crystal	symmetry	case	theory	remark	result
Ti5Cu4Al	P4/mmm	-	DFT (PBEsol)	-	atomic volume 14 A^3/atom
rhombohedral ZrNb$_{3}$CrN$_{5}$	R3m	-	DFT (r2SCAN)	-	formation energy -1.2 eV per atom
trigonal Cd$_{3}$Hg$_{2}$Zn$_{3}$S$_{8}$	P3m1	-	DFT (PBEsol)	-	calculated band-gap energy 0.5 eV
trigonal Cs$_{2}$YScSe$_{4}$	P$\bar{3}$m1	-	hybrid DFT (HSE06)	-	calculated minimum vertical band gap 3.236 eV
MgZr2Pt9	P4/mmm	on the lattice of MgTi2Pt9	hybrid DFT (HSE06)	-	calculated band-gap energy 0.0 eV
trigonal MgLaNi$_{2}$P$_{2}$	P$\bar{3}$m1	-	PBEsol+SOC	-	density of states N(E) averaged over approximately E$_{F}$ ± 0.2 eV 0.477 states/eV per atom
monoclinic SrMgO$_{4}$	C2	+1.5% biaxial strain in the (100) plane	DFT (r2SCAN)	-	atomic volume 12 A^3/atom
monoclinic ordered Zn$_{0.8}$Hg$_{0.2}$O	C2/m	-	AM05	-	atomic volume 11 A^3/atom
orthorhombic Cd$_{2}$HgZnSeTe$_{3}$	Pmm2	-	DFT (r2SCAN)	-	harmonic average of the effective mass of holes over crystal directions 0.165 m_0; Hill-averaged shear modulus G$_{H}$ 16.47 GPa; Hill-averaged Young's modulus 44.06 GPa; Poisson's ratio (Voigt–Reuss–Hill average) 0.337; polycrystalline longitudinal sound velocity 3.285 km/s
rhombohedral Nb$_{2}$Ru$_{5}$	R$\bar{3}$m	-	DFT (PBEsol)	-	incompressibility 274 GPa
Sr3NbN3	Cmcm	on the lattice of Ca3NbN3	DFT (r2SCAN)	doubtful	harmonic average of the effective mass of holes over crystal directions 1.481 m_0
tetragonal LaAu$_{6}$Si$_{2}$	P4/mmm	-	vdW-DF3-opt1	-	calculated band-gap energy 0.0 eV
orthorhombic Ca$_{3}$YNP$_{2}$	Immm	on the lattice of Ca3LaNP2	DFT (PBEsol)	-	harmonic average of the effective mass of holes over crystal directions 0.229 m_0
hexagonal Ti$_{6}$Cd$_{2}$P	P$\bar{6}$2m	on the lattice of Ti6Ga2P	DFT (r2SCAN)	-	avg. NN distance r$_{NN}$ 2.540 Å; avg. NN distance at the Cd site (9 neighbors) 2.739 Å
tetragonal Pb$_{2}$CdNSb	P4/mmm	-	hybrid DFT (HSE06)	-	density of states N(E) averaged over approximately E$_{F}$ ± 0.2 eV 0.184 states/eV per atom
triclinic C$_{24}$H$_{18}$NPS	P$\bar{1}$	at 2 GPa	rVV10	-	calculated minimum vertical band gap 2.613 eV
hexagonal ZrPd$_{2}$Al	P6$_{3}$/mmc	-	PET-OMAD-S (machine-learned potential)	-	formation energy -0.9 eV per atom
C6H4ClNO	P21	+2% biaxial strain in the (100) plane	r2SCAN+D3(BJ)	-	calculated minimum vertical band gap 0.933 eV
monoclinic ZrNi$_{3}$Ge$_{4}$	Pm	-	MACE-MPA-0 (machine-learned potential)	-	Hill-averaged shear modulus G$_{H}$ 20.82 GPa; Hill-averaged Young's modulus 58.67 GPa; Poisson's ratio (Voigt–Reuss–Hill average) 0.409; polycrystalline longitudinal sound velocity 4.250 km/s; aggregate shear-wave velocity V$_{S}$ 1.667 km/s; Θ$_{D}$ (elastic) 225.8 K
tetragonal ordered Hg$_{0.6}$Zn$_{0.4}$S	I$\bar{4}$m2	on the lattice of Cd3Zn2S5	DFT (PBEsol)	-	absorption edge at α = 10 μm⁻¹ 1.993 eV; R(589 nm) 27.85 %; index of refraction at 589 nm 3.130; absorption index k at 589 nm 0.545; index of refraction at 193 nm 2.105; absorption index k at 193 nm 1.686
orthorhombic HfFe$_{2}$Sn$_{3}$	Cmmm	-	PET-OMat-S (machine-learned potential)	-	Hill-averaged shear modulus G$_{H}$ 40.95 GPa; Hill-averaged Young's modulus 101.5 GPa; Poisson's ratio (Voigt–Reuss–Hill average) 0.239; polycrystalline longitudinal sound velocity 3.665 km/s; aggregate shear-wave velocity V$_{S}$ 2.146 km/s; Θ$_{D}$ (elastic) 260.5 K
trigonal HfVSn$_{2}$S$_{8}$	P3m1	-	r2SCAN+D3(BJ)	-	atomic volume 21 A^3/atom
rhombohedral Sc$_{3}$In$_{3}$HfSe$_{8}$	R$\bar{3}$m	-	DFT (r2SCAN)	-	C$_{33}$ 64.85 GPa; C$_{44}$ 21.14 GPa; Poisson's ratio (Voigt–Reuss–Hill average) 0.231; polycrystalline longitudinal sound velocity 3.692 km/s; aggregate shear-wave velocity V$_{S}$ 2.184 km/s; Θ$_{D}$ (elastic) 240.8 K
Nb3TeI7	P3m1	-	HSE06+D3(BJ)	-	calculated minimum vertical band gap 1.202 eV
orthorhombic Cu$_{3}$AsS$_{3}$Se	Amm2	-	PET-OMat-S (machine-learned potential)	-	atomic volume 19 A^3/atom
CoRuCu16	C2/m	-	SOGGA	-	magnetization M 0.1 μB per atom
tetragonal ordered Hf$_{0.5}$Zr$_{0.5}$Si	P4/mmm	+2% uniaxial strain along [100]	WC	-	calculated band-gap energy 0.0 eV
tetragonal Nb$_{7}$Mo	P4/mmm	-0.75% biaxial strain in the (110) plane	DFT (r2SCAN)	-	density of states N(E) averaged over approximately E$_{F}$ ± 0.2 eV 1.248 states/eV per atom; E$_{strained}$ − E$_{unstrained}$ 1.158 meV per atom; average of the two in-plane principal stresses (tension taken as positive) -1.212 GPa
Ba2FePbF6	P4/mmm	on the lattice of Ba2FePbO6	DFT (PBEsol)	-	density of states N(E) averaged over approximately E$_{F}$ ± 0.2 eV 0.614 states/eV per atom; spin polarisation of the electronic states near the Fermi level -66.75 %; maximum site-projected spin moment 2.786 μ_B
monoclinic RuNi$_{2}$Cu$_{5}$	C2/m	-	WC	-	density of states N(E) averaged over approximately E$_{F}$ ± 0.2 eV 0.951 states/eV per atom; spin polarisation of the electronic states near the Fermi level -23.89 %; maximum site-projected spin moment 0.784 μ_B
hexagonal PbZnSSe	P6$_{3}$mc	-	DFT-LDA	-	electron effective mass 0.39 m_0
hexagonal Mo$_{2}$Ga$_{2}$C	P6$_{3}$/mmc	+1.6% uniaxial strain along [0001]	WC	-	density of states N(E) averaged over approximately E$_{F}$ ± 0.2 eV 0.410 states/eV per atom